Hf at the bcc-Mo Σ17 (530)[001] symmetric tilt grain boundary, solute swapped for a Mo atom 3.6 Å from the plane of the boundary, one per 0.87 nm² of boundary area | r2SCAN (remark: this method missed its lab check) | segregation energy from a substitutional site in bulk Mo (negative if bound) 0.25 eV
a free-standing (-111) film of 6 cation layers cut from monoclinic (P21/c) ZrO2, with 2 H2O taken up on each face, doped with 1 Ti for Zr per 44 Å² cell, dopants in the outermost cation layer | r²SCAN+rVV10 (remark: not checked against measurements; sensitive to the arrangement of H; the k-mesh can miss a band edge) | ionisation energy (face near the dopants) 6.37 eV | ionisation energy (far face) 6.62 eV | electron affinity (face near the dopants) 2.71 eV | electron affinity (far face) 2.96 eV | calculated band gap (counting any surface states) 3.66 eV
BAs (F-43m) with Be on 3.12% of the B sites (1.1×10²¹ cm⁻³), periodic array of neutral dopants, at the undoped r2SCAN lattice, no spin-orbit coupling | r2SCAN (remark: the same calculation in HSE06 missed its lab check) | optical effective mass (undoped host with as many holes in rigid bands) 0.347 m_e | unscreened plasma energy (undoped host with as many holes in rigid bands) 2.13 eV
beta-Ga2O3 (C2/m), Al on Ga's site next to Be on Ga's site, charge +1, spin 1, on the Ga site with 4 O at a mean 1.84 Å and the Ga site with 6 O at a mean 2.00 Å, about C1 symmetry, nucleus: Ga with 6 O at 1.92 to 2.16 Å, 2.16 Å from the atom with the most spin | r²SCAN on HSE06 geometries (remark: the isotropic part lacks core polarization; in a test radical the isotropic part was over 25% off the all-electron value) | isotropic ⁶⁹Ga hyperfine coupling a -20.4 MHz | axial ⁶⁹Ga hyperfine coupling b (A∥ = a + 2b) -0.53 MHz
SiICH₃/ZrSi₂(021) (c < a < b setting, Si-terminated) | rev-vdW-DF2 | net Bader charge on the adsorbate -0.09 e | work function change on adsorption (one adsorbate per 0.92 nm²) -0.32 eV | highest harmonic wavenumber of the adsorbate 3028 cm-1
clean InN (112̄0) facet, reaction GaH(g) → GaH* (adsorption of a growth species), 1.40 nm² surface cell | r²SCAN+rVV10 (remark: not checked against measurements) | adsorption energy (negative if bound) -2.95 eV
a-InGaZnO (In:Ga:Zn = 2:1:2), O atom (bonded to 1 Ga and 3 Zn at 1.87 to 2.18 Å), defect-free, melt-quenched sample 7 | HSE06 on r²SCAN geometries (remark: such values missed their lab check; a learned potential made the glass) | quadrupole coupling C_Q of ¹⁷O 3.48 MHz
Ti₃SiC₂ (P6₃/mmc), Nbᵢ | RPBE on r²SCAN geometries (remark: not checked against measurements; a lower, disordered structure isn't counted; it pushes an atom of Ti off its site) | solution energy (against bulk Nb) 2.47 eV
tetragonal P42/nmc Hf₀.₅Zr₀.₅O₂ with Ga and P substituting 6.25% and 6.25% of the cations, respectively, 0 GPa, Hf₁₄Zr₁₄Ga₂P₂O₆₄ quasirandom supercell, single configuration | r²SCAN+rVV10 (remark: this method missed its lab check; the tetragonal cell is distorted, and is tetragonal only on average) | energy relative to the polar Pca21 phase -90.4 meV per formula unit
amorphous Ga-Zn oxide (Ga:Zn = 1:1), Zn atom (bonded to 3 O; to 4 O without the defect; 2.19 Å from the defect) at an O vacancy (charge +2; the missing O was bonded to 1 Ga and 3 Zn; nearest metals Ga at 2.1 Å, Zn at 2.2 Å, Zn at 2.3 Å, Zn at 2.4 Å and Zn at 3.7 Å) | r2SCAN (remark: not checked against measurements; a learned potential made the glass; without the cell's charged background, about 0.2 eV higher per unit of positive charge; with the core hole its sign may differ) | initial-state Zn 1s binding-energy shift (relative to its element's mean in the defect-free film) 1.24 eV | initial-state Zn 1s binding-energy shift (relative to the same atom without the defect) 1.26 eV
wurtzite AlN co-doped with In (16.7% of cation sites) and La (16.7% of cation sites), 0 GPa, Al₃₂In₈La₈N₄₈ quasirandom supercell, single configuration | LDA | static permittivity perpendicular to c (at fixed strain) 12.57 | static permittivity along c (at fixed strain) 14.51
single interstitial Ir atom in a-AlN, average of the lowest-energy sites of the cells | HSE06 on r²SCAN geometries (remark: not checked against measurements; a learned potential made the glass; charge or spin leaves the guest in some cells) | transition level above valence band (+3/+2) 0.43 eV | transition level above valence band (+2/+1) 0.79 eV
Ge(100)(2×1) with every dimer capped by SH on one atom and H on the other, the SH groups all on the same side of the row, recoil ejection of H from the surface, H knocked outward at 0° to the surface normal, no atom higher, 1 H-S bond to the substrate, 1.28 nm² supercell at 0 K | r2SCAN (remark: on a coarse k-mesh that may miss the band edges) | calculated band gap of the slab (before the kick) 1.40 eV
Au₁ on 1.5% biaxially strained (tensile) monolayer WSe₂ | transition-state theory on PBEsol (remark: the same calculation in r2SCAN+rVV10 missed its lab check on barriers; the prefactor is assumed, and may be tenfold off; only a scale, as the barrier is under 3 kT) | rate per path of hopping in the easiest direction (250 °C) 1.1e+12 s⁻¹ | rate per path of hopping in the easiest direction (400 °C) 2.4e+12 s⁻¹
amorphous In-Ga-Zn oxide (In:Ga:Zn = 1:1:2), H atom (neighbours Zn at 1.77 Å (which has 3 O), In at 1.93 Å (4 O); nearest O at 2.65 and 2.70 Å) at an O vacancy holding one H (charge 0; as H on metal; the missing O was bonded to 2 In and 2 Zn; nearest metals In at 2.0 Å, Zn at 2.1 Å, In at 2.2 Å, Zn at 2.2 Å and Zn at 3.5 Å) | r2SCAN (remark: a learned potential made the glass; this form is never the stable one in HSE06) | net s spin on the atom (in its PAW sphere) 0.027 electrons
zircon-type ZrSiO₄, Al_Si, charge +1, spin 1, about C2 symmetry, nucleus: O with 1 Si at 1.63 Å and 2 Zr at 2.14 to 2.28 Å, 2.81 Å from the atom with the most spin, mean of 2 alike | HSE06 (remark: a lower, rearranged state exists) | isotropic ¹⁷O hyperfine coupling a -1.31 MHz | axial ¹⁷O hyperfine coupling b (A∥ = a + 2b) -2.10 MHz | quadrupole coupling eQVzz/h of ¹⁷O -2.50 MHz | field-gradient asymmetry η 0.74 | net spin on the atom (in its Voronoi cell) 0.021 electrons | net p spin on the atom (in its PAW sphere) 0.019 electrons